Computed values

Within r²SCAN, triclinic Gd3NbO7(102) (P-1, #2) (O termination above O and O) is found to have an energy of occupied surface states above the valence band maximum of 0.24 eV, an energy separation of unfilled surface states below the conduction-band bottom of 0.11 eV and a tensile surface stress τ averaged over in-plane directions of 2.3 N/m.
A nearest-neighbor S_N–Fe_Ga pair in hexagonal GaN was studied in r²SCAN, where its complex binding energy (Fe_Ga^{×} + S_N^{•} → (Fe_Ga-S_N)^{•}, positive = bound) equals 0.14 eV and its complex binding energy (Fe_Ga′ + S_N^{•} → (Fe_Ga-S_N)^{×}, positive = bound) equals 1.07 eV.
Within r²SCAN with HSE06 band edges, Sn_Bi in monoclinic Bi2Ti2O7 (C2/m, #12) is found to have a trap level Et − Ev (-/+) of 2.45 eV and a trap depth Ec − Et (-/+) of 1.40 eV.
Within r²SCAN+rVV10 with HSE06 band edges, Mg_Er in spinel Er2MgSe4 (optimal growth conditions for forming the defect) (remark: further charges may be stable) is found to have an energy of defect formation with the Fermi level at the gap centre of 0.41 eV.
A statistically disordered mixed crystal of Zn0.625Mg0.375GeP2 (I-42d, #122) was studied in r²SCAN, where its average first-neighbour Zn–P interatomic distance equals 2.38 Å and its average first-neighbour Mg–P interatomic distance equals 2.50 Å.
triclinic CaCO3(10-1) (P-1, #2) (2 O termination above C) was studied in r²SCAN, where its perpendicular relaxation of the outermost oxygen atoms away from the slab's central plane equals -0.15 Å.
V_S in orthorhombic Cs3AsS4 (Pnma, #62) (4c site (0.21, 0.25, 0.75)) was studied in r²SCAN+rVV10 with HSE06 band edges (remark: further charges may be stable; From another starting structure this defect rearranged the whole cell, so a lower form exists, its energies are upper limits, and its levels may be wrong), where its emission bandwidth at room temperature for electron capture by a center of charge +1 equals 0.54 eV.
C_O in triclinic CaSi2O5 (P-1, #2) (2i site at (0.07, 0.2, 0.39), under the growth conditions most favorable for the defect) was studied in r²SCAN with HSE06 band edges (remark: further charges may be stable), where its energy of defect formation with the Fermi level at the gap centre equals 4.22 eV.
V_O in orthorhombic CaZnO2 (Pna21, #33) (position 4a, x/a = 0.1, y/b = 0.14, z/c = 0.45) was studied in DD-RSH-CAM (remark: further charges may be stable), where its trap level Et − Ev (+/2+) equals 3.24 eV, its trap depth Ec − Et (+/2+) equals 2.25 eV, its trap level Et − Ev (0/+) equals 3.71 eV and its trap depth Ec − Et (0/+) equals 1.78 eV.
Within HSE06, orthorhombic GaTi2V2Se8(011) (Imm2, #44) (Ti termination above 3 Se, from the bulk band edges) is found to have an ionization potential (IP) of 5.06 eV.
Within HSE06, orthorhombic MgZnPtO4(001) (Imma, #74) (Pt2O4 termination above Zn, from the bulk band edges) is found to have an electron affinity (EA) of 4.07 eV.
H_i in rhombohedral GaAlF6 (R-3, #148) (optimal growth conditions for forming the defect) was studied in r²SCAN with HSE06 band edges, where its E_form at the VBM (q = +1) equals -3.54 eV, its E_form at the VBM (q = 0) equals 3.56 eV and its E_form at the VBM (q = -1) equals 10.10 eV.
Within r²SCAN, a statistically disordered mixed crystal of YNb0.5Ta0.5O4 (C2/c, #15) is found to have a mixing enthalpy of 0.3 meV/atom, an Ω (regular solution model) of 0.007 eV per shared site, a theoretical density of 6.53 g/cm^3 and a volume in excess of the Vegard's law prediction of 0.0 %.
Within r²SCAN, orthorhombic Ca(N3)2(011) (Fddd, #70) (N termination above N, N and Ca) is found to have an energy of occupied surface states above the valence band maximum of 0.18 eV and a tensile surface stress τ averaged over in-plane directions of 0.8 N/m.
Within r²SCAN, β-MoGe2(110) (MoGe2 termination above MoGe2) is found to have a surface energy per unit area of 1.85 J/m2.
V_Ta^{×} in zircon-type TaBO4 (Ta-rich growth conditions) was studied in r²SCAN, where its formation energy equals 18.70 eV.
Within HSE06, a nearest-neighbor H_i–V_O pair in zircon (ZrSiO4) (remark: the atom fills the vacancy) is found to have a complex binding energy (V_O^{×} + H_i^{•} → (V_O-H_i)^{•}, positive = bound) of 2.01 eV.
O vacancy in NiAs-type BaO (P63/mmc) (in the growth that favours it most) was studied in r²SCAN with HSE06 band edges (remark: further charges may be stable), where its energy of defect formation with the Fermi level at the gap centre equals -0.90 eV.
Within r²SCAN, the (01-12) surface of Sc2(CN2)3 (R-3c) (ending in N over C) is found to have a calculated surface bandgap Eg of 3.32 eV.
Within HSE06, B1 PbSe(210) (half a layer of PbSe termination above PbSe, from the bulk band edges) is found to have an electron affinity (EA) of 3.86 eV. In experiments on PbSe (Fm-3m), the electron affinity is 4.2 eV.
Within r²SCAN+rVV10 with HSE06 band edges, Mg_In in monoclinic AgInTeSe (Cc, #9) (optimal growth conditions for forming the defect) is found to have an E_form at the VBM (q = 0) of 1.21 eV and an E_form at the VBM (q = -1) of 1.26 eV.
V_Ba in orthorhombic Ba2Si5N8 (Pmn21, #31) (position 2a, x/a = 0, y/b = 0.12, z/c = 0) was studied in r²SCAN with HSE06 band edges (remark: further charges may be stable), where its no-phonon line energy for electron trapping by the defect in charge state -1 equals 2.93 eV, its lattice reorganization energy λ (e⁻ capture, initial q = -1) equals 0.82 eV, its mean phonon energy ħω for electron capture at q = -1 equals 76 meV, its Huang–Rhys factor (lower bound) for electron capture in the -1 charge state equals 10.8, its classical barrier for nonradiative electron capture in the -1 charge state equals 1.37 eV and its Eem (radiative e⁻ capture, initial charge -1) equals 2.12 eV.
Within r²SCAN, the (110) surface of Cu2BeSnSe4 (I-4) (ending in Se over CuBe, from the bulk band edges) is found to have an ionization potential (IP) of 5.58 eV.
Co/Ru site exchange in tetragonal Ca2CoRu3B4 (P-4m2, #115) (charge: 0) was studied in r²SCAN, where its close anti-site pair energy equals -0.32 eV.